Simulation summary

Compound	Symmetry	Case	experiment	Theory	Remark	Result
UPb	P4/mmm	-	UPb (phase not stated): formation enthalpy = -37.6 kJ/mol (298 K)	PET-OMat-S (machine-learned potential)	doubtful: it relaxed to a cell whose proportions differ from the given one's by over 8%	formation energy 0.35 eV/atom
GaAl₄P₂As₃	I4̄m2	-	-	DSH	-	calculated band gap 2.35 eV
MgTiNi4	F-43m	-	-	r2SCAN meta-GGA	-	formation energy -0.29 eV/atom
ZnTe	P6₄22	at 6 GPa	ZnTe (F-43m) at ambient pressure: electron mass = 0.124 m_e (conduction band edge)	DFT (PBEsol)	-	electron effective mass 0.23 m_e